First-principles data

Formula & Case & Functional & Remark & Result \\
\hline
Ir(111)-(2×2) with 0.25 ML of O in fcc sites & C atom (bonded to 3 H and C; C-C 1.53 Å) of intact adsorbed tBuNH2, surface coverage 0.98 nm⁻² & RPBE ΔSCF on r2SCAN+rVV10 geometries & not checked against measurements; the hole is probably overscreened in this small cell & core-level C 1s binding-energy shift (relative to C bonded to 3 H and C in gaseous tBuNH2, 1.53 Å from its heavy neighbour, after adding the adsorbate-free surface's work function) 0.28 eV \\
rutile SnO₂(110) bearing terminal and bridging OH at 4.7 and 4.7 nm⁻² respectively & C atom (in C2F3O2; bonded to 3 F and C) of the adsorbed product of the step OH* + CF3COOH → O2CCF3* + H2O, surface coverage 0.78 nm⁻² & r2SCAN ΔSCF on r2SCAN+rVV10 geometries & not checked against measurements; the product may have lower forms & C 1s core-level shift with respect to C bound to 3 F and another C in gaseous CF₃COOH -1.89 eV; initial-state C 1s binding energy shift with respect to C bound to 3 F and another C in gaseous CF₃COOH -0.68 eV; final-state contribution to the C 1s core-level shift relative to C bonded to 3 F and C in gas-phase CF₃COOH -1.21 eV \\
4H-SiC & gallium–arsenic complex (GaSi–AsSi), 4H polytype, charge 0, on the Si site with 4 C at 1.88 to 1.89 Å and the Si site with 4 C at 1.89 to 1.90 Å, atom: C with 2 Si at 1.86 Å, 1 As at 1.89 Å and 1 Ga at 2.01 Å, 1.9 Å from the defect & r2SCAN ΔSCF & such values missed their lab check & C 1s XPS chemical shift vs. the equivalent site in the defect-free crystal 0.20 eV; C 1s XPS chemical shift vs. the mean of all carbon sites in the defect-free crystal 0.22 eV; initial-state contribution to the C 1s core-level shift relative to the same site in the perfect crystal 0.36 eV; final-state contribution to the C 1s core-level shift relative to the same site in the perfect crystal -0.16 eV \\
bare W(110) surface & C atom (bonded to 3 H and N; one of 8 alike) of intact adsorbed Zr(NMe2)4, surface coverage 0.88 nm⁻² & PBEsol ΔSCF on r2SCAN+rVV10 geometries & not checked against measurements; at best metastable, as a reacted form is lower & core-level C 1s binding-energy shift (relative to C bonded to 3 H and N in gaseous Zr(NMe2)4, a mean over 8 such atoms, after adding the adsorbate-free surface's work function) -0.49 eV \\
bare Ru(0001) surface & C atom (bonded to 2 H, C and Si) of intact adsorbed Si(nPr)(OMe)3, surface coverage 0.63 nm⁻² & r2SCAN ΔSCF on r2SCAN+rVV10 geometries & not checked against measurements & core-level C 1s binding-energy shift (relative to C bonded to 2 H, C and Si in gaseous Si(nPr)(OMe)3, after adding the adsorbate-free surface's work function) -0.42 eV; initial-state part of the C 1s shift (relative to C bonded to 2 H, C and Si in gaseous Si(nPr)(OMe)3, after adding the adsorbate-free surface's work function) 1.71 eV; final-state (screening) part of the C 1s shift (relative to C bonded to 2 H, C and Si in gaseous Si(nPr)(OMe)3, after adding the adsorbate-free surface's work function) -2.13 eV \\
pristine monoclinic ZrO₂(1̄11) & C atom (bonded to 3 H and Si; one of 3 alike) of intact adsorbed SiMe3(NMe2), surface coverage 0.75 nm⁻² & r2SCAN ΔSCF on r2SCAN+rVV10 geometries & not checked against measurements & C 1s binding energy shift vs. C bound to 3 H and Si in gas-phase DMATMS 0.16 eV \\
gaseous phenol & C atom (bonded to H and 2 C; the highest in binding energy of 3 such; one of 2 alike), free molecule & all-electron r2SCAN ΔSCF on r2SCAN+rVV10 geometries & - & C 1s core-level shift with respect to C bound to 4 H atoms in gaseous CH₄ -0.52 eV \\
fluorinated monoclinic HfO₂(1̄11) surface (18.3 F/nm²) & C atom (bonded to 3 H and N; one of 8 alike) of intact adsorbed Zr(NMe2)4, surface coverage 0.76 nm⁻² & r2SCAN ΔSCF on r2SCAN+rVV10 geometries & not checked against measurements; the surface is metastable, as it has a lower form; a bond of the surface opens & carbon 1s core-level binding-energy shift relative to gas-phase TDMAZ C bonded to 3 H and N, averaged over 8 atoms 1.37 eV; initial-state part of the C 1s shift (relative to C bonded to 3 H and N in gaseous Zr(NMe2)4, a mean over 8 such atoms) 2.16 eV; C 1s CLS, final-state part, vs. C bonded to 3 H and N in Zr(NMe2)4(g), 8-atom average of such atoms -0.79 eV \\
bare Mo(110) surface & C atom (bonded to H, 2 C and Mo, and to Mo of the surface; one of 2 alike) of intact adsorbed Mo(C6H6)2, surface coverage 0.89 nm⁻² & r2SCAN ΔSCF on r2SCAN+rVV10 geometries & not checked against measurements; partly dissociated, with a bond stretched by over 18% & core-level C 1s binding-energy shift (relative to C bonded to H, 2 C and Mo in gaseous Mo(C6H6)2, after adding the adsorbate-free surface's work function) -0.98 eV; initial-state part of the C 1s shift (relative to C bonded to H, 2 C and Mo in gaseous Mo(C6H6)2, after adding the adsorbate-free surface's work function) 1.36 eV; final-state (screening) part of the C 1s shift (relative to C bonded to H, 2 C and Mo in gaseous Mo(C6H6)2, after adding the adsorbate-free surface's work function) -2.34 eV \\
α-cristobalite SiO2(101) with 4.9 OCH3 per nm² & C atom (in C2H6Ga; bonded to 3 H and Ga; one of 2 alike) of reacted GaMe3 (split into C2H6Ga (on O) and C2H6 (with CH3 from the slab, with no bond to the surface)), coverage 0.61 per nm² & PBEsol ΔSCF on r2SCAN+rVV10 geometries & not checked against measurements; other products may be lower & C 1s XPS chemical shift vs. gas-phase Ga(CH3)3 (C bonded to 3 H and Ga) -1.34 eV \\
hydroxylated α-Al₂O₃(0001) termination with 15.3 μ-OH/nm² & C atom (bonded to 3 C; 3.8 Å above the adsorbate-free surface's top heavy atom) of intact adsorbed Mg(EtCp)2, surface coverage 0.73 nm⁻² & HSE06 ΔSCF on r2SCAN+rVV10 geometries & not checked against measurements; partly dissociated, with a bond stretched by over 18% & core-level C 1s binding-energy shift (relative to C bonded to 3 C and Mg in gaseous Mg(EtCp)2) -3.15 eV \\
bare zinc-blende ZnS(110) & C atom (bonded to 3 H and N; one of 2 alike) of intact adsorbed SiMe3(NMe2), surface coverage 0.82 nm⁻² & PBEsol ΔSCF on r2SCAN+rVV10 geometries & not checked against measurements & C 1s binding energy shift vs. C bound to 3 H and N in gas-phase DMATMS -0.28 eV \\
Si(100)-(2×1) with every dimer capped by one OH and one H, the OH groups aligned on one side of the row & C atom (in a molecule with no bond to the surface; bonded to H and 2 C; one of 5 alike) of intact adsorbed benzaldehyde, surface coverage 0.85 nm⁻² & PBEsol ΔSCF on r2SCAN+rVV10 geometries & not checked against measurements; the surface is metastable, as it has a lower form; at best metastable, as a reacted form is lower; less sure, as electrons probably drifted into a level that the hole pulls down & core-level C 1s binding-energy shift (relative to C bonded to H and 2 C in gaseous benzaldehyde, a mean over 5 such atoms) -0.78 eV \\
adsorbate-free hexagonal La₂O₃(0001) & C atom (bonded to 3 H and N; one of 4 alike) of intact adsorbed SiMe2(NMe2)2, surface coverage 0.83 nm⁻² & HSE06 ΔSCF on r2SCAN+rVV10 geometries & not checked against measurements; a little less sure, as it converged slowly & C 1s core-level shift with respect to C bound to 3 H and N in gaseous bis(dimethylamino)dimethylsilane -1.28 eV \\
bare Pd(111) surface & C atom (bonded to H and 2 C, and to Pd of the surface) of intact adsorbed hexafluoroacetylacetone (enol), surface coverage 0.95 nm⁻² & r2SCAN ΔSCF on r2SCAN+rVV10 geometries & not checked against measurements & core-level C 1s binding-energy shift (relative to C bonded to H and 2 C in gaseous Hhfac, after adding the adsorbate-free surface's work function) -2.23 eV; initial-state part of the C 1s shift (relative to C bonded to H and 2 C in gaseous Hhfac, after adding the adsorbate-free surface's work function) 0.91 eV; final-state (screening) part of the C 1s shift (relative to C bonded to H and 2 C in gaseous Hhfac, after adding the adsorbate-free surface's work function) -3.14 eV \\
hydroxylated wurtzite ZnO(0001), with 5.6 bridging OH per nm² & C atom (in C8H21N2Sn; bonded to 3 H and C; one of 3 alike) of the adsorbed product of the step O-H* + Sn(tBu)(NMe2)3 → O-Sn(tBu)(NMe2)2* + HNMe2, coverage 0.92 per nm² & HSE06 ΔSCF on r2SCAN+rVV10 geometries & not checked against measurements; the slab has an unscreened polarization field; the product may have lower forms & core-level C 1s binding-energy shift (relative to C bonded to 3 H and C in gaseous Sn(tBu)(NMe2)3) -2.00 eV \\
zinc blende InP & vacancy–carbon complex (VP–CP), charge 0, atom: C with 4 In at 2.18 to 2.26 Å, part of the defect & PBEsol ΔSCF on r2SCAN geometries & such values missed their lab check; one k-point can split like atoms by about 0.3 eV & C 1s binding energy minus that of carbon substituting for phosphorus in charge state -1 0.37 eV \\
SiO₂/4H-SiC structure with polar interfaces & added C atom (bonded to 1 C at 1.31 Å and 2 Si at 1.83 to 1.84 Å; 6.8 Å into the 4H-SiC from the interface at the Si face (0001) of 4H-SiC) at interstitial C (charge +1; spin moment 1 μB; 6.8 Å into the 4H-SiC from the interface at the Si face (0001) of 4H-SiC) in a stack & HSE06 ΔSCF & atoms' shifts narrowly missed their lab check; one small model of the interface; the mean of any spin-split line & C 1s CLS vs. the mean BE inside defect-free 4H-SiC 0.99 eV \\
gaseous 2,3-dimethyl-1,3-butadiene (dmbd) & C atom (bonded to 3 C; one of 2 alike), free molecule & CCSD(T) with a fixed core hole on r2SCAN+rVV10 geometries & - & C 1s core-level shift with respect to C bound to 4 H atoms in gaseous CH₄ -0.18 eV \\
clean (0001) surface of β-Si₃N₄ & C atom (bonded to 2 H, N and C; C-N 1.50 Å, C-C 1.52 Å) of intact adsorbed Hf(NEtMe)4, surface coverage 0.67 nm⁻² & PBEsol ΔSCF on r2SCAN+rVV10 geometries & not checked against measurements; the surface is metastable, as it has a lower form; partly dissociated, with a bond stretched by over 18% & carbon 1s core-electron binding energy shift (ΔCEBE) from C bonded to 2 H, N and C in gaseous tetrakis(ethylmethylamino)hafnium -0.20 eV \\
clean Ge(100)-p(2×2) surface with asymmetric dimers & C atom (bonded to 3 H and C) of intact adsorbed Pt(MeCp)Me3, surface coverage 0.78 nm⁻² & r2SCAN ΔSCF on r2SCAN+rVV10 geometries & not checked against measurements; partly dissociated, with a bond stretched by over 18%; at best metastable, as a reacted form is lower & core-level C 1s binding-energy shift (relative to C bonded to 3 H and C in gaseous Pt(MeCp)Me3) -0.98 eV; initial-state part of the C 1s shift (relative to C bonded to 3 H and C in gaseous Pt(MeCp)Me3) 0.56 eV; final-state (screening) part of the C 1s shift (relative to C bonded to 3 H and C in gaseous Pt(MeCp)Me3) -1.54 eV \\
gaseous trimethylgallium (GaMe3) & C atom (bonded to 3 H and Ga; one of 3 alike), free molecule & all-electron r2SCAN ΔSCF on r2SCAN+rVV10 geometries & its lab check passed, but lacked some of these elements & C 1s core-level shift with respect to C bound to 4 H atoms in gaseous CH₄ -1.27 eV \\
clean TiN(100) & C atom (bonded to 2 H, N and C; C-N 1.45 Å, C-C 1.53 Å) of intact adsorbed Hf(NEtMe)4, surface coverage 0.56 nm⁻² & PBEsol ΔSCF on r2SCAN+rVV10 geometries & not checked against measurements; the hole is probably overscreened in this small cell; a charge-transfer final state, so the main line may lie higher & core-level C 1s binding-energy shift (relative to C bonded to 2 H, N and C in gaseous Hf(NEtMe)4, after adding the adsorbate-free surface's work function) -1.10 eV \\
c-BN & carbon–beryllium complex (CB–BeB), charge 0, atom: C with 4 N at 1.46 to 1.52 Å, part of the defect & PBEsol ΔSCF on r2SCAN geometries & such values missed their lab check & C 1s binding energy minus that of carbon substituting for nitrogen in charge state -1 8.61 eV \\